First-principles data

Crystal; Space group; Functional; Remark; Softest optical mode frequency at q = 0 (negative if unstable) [cm^-1]
Ti4Mo2CN; P-3m1; SevenNet-0 (machine-learned potential); doubtful: it relaxed to a cell whose proportions differ from the given one's by over 8%; 55.06